## CaF2-type NiSi2
PBE results
DOS within ~0.4 eV of EF: 0.292 states/eV per atom

## TaMoS4 (tantalum molybdenum sulfide) in P-6m2
rev-vdW-DF2 results
remark: doubtful
DOS within ~0.4 eV of EF: 0.336 states/eV per atom

## NbC (niobium carbide) in F-43m, substitutional gallium on the niobium site, site fraction 1/16
TPSS results
DOS within ~0.4 eV of EF: 0.473 states/eV per atom

## Co9S8 (cobalt sulfide) in I4/mmm, substitutional zinc on the cobalt site (7-fold site), site fraction 1/18
PBE results
DOS within ~0.4 eV of EF: 0.521 states/eV per atom

## Nb2ZrC3 (niobium zirconium carbide) in P-3m1
r2SCAN results
DOS within ~0.4 eV of EF: 0.295 states/eV per atom

## ThB6 (thorium boride) in Pm-3m, substitutional hafnium on the thorium site, site fraction 1/4
PBEsol results
DOS within ~0.4 eV of EF: 0.239 states/eV per atom

## VWN2 in P-6m2, O substituting for N, 5.56% O
SCAN results
DOS within ~0.4 eV of EF: 0.501 states/eV per atom

## ReAl6 intermetallic in Cmcm
PBEsol results
DOS within ~0.4 eV of EF: 0.253 states/eV per atom

## VTaNbC3 (vanadium tantalum niobium carbide) in P3m1, substitutional titanium on the niobium site, site fraction 1/4
rVV10 results
remark: doubtful: the cells may differ in a second way, such as a distortion that only some of them made, so their differences needn't come from the stated change
DOS within ~0.4 eV of EF: 0.385 states/eV per atom

## Nb3ZrSi2C6 in P3m1, substitutional nitrogen on the carbon site (site 5 of 6), 4.17% N doping
PBE results
DOS within ~0.4 eV of EF: 0.300 states/eV per atom

## PtSeTe in P3m1, substitutional antimony on the platinum site, 11.1% Sb doping
PBE results
DOS within ~0.4 eV of EF: 0.337 states/eV per atom

## TaMoSe4 (tantalum molybdenum selenide) in P-6m2, substitutional sulfur on the selenium site (next to 3 Mo), site fraction 1/16
LDA results
DOS within ~0.4 eV of EF: 0.366 states/eV per atom

## ordered Hf0.5Zr0.5Si0.5Ge0.5 in Pmn21
PBEsol results
DOS within ~0.4 eV of EF: 0.282 states/eV per atom

## ScNi2 in Fd-3m, Co substituting for Ni, 1 in 16
r2SCAN results
DOS within ~0.4 eV of EF: 0.820 states/eV per atom

## HfZrCrN3 (hafnium zirconium chromium nitride) in P3m1
rSCAN results
DOS within ~0.4 eV of EF: 0.300 states/eV per atom
degree of spin polarisation around EF: -10.26 %
largest on-site spin moment: 2.407 μB

## WNbS3Se in Pmm2, substitutional phosphorus on the sulfur site (site 2 of 3), 16.7% P doping
PBE+D3(BJ) results
DOS within ~0.4 eV of EF: 0.496 states/eV per atom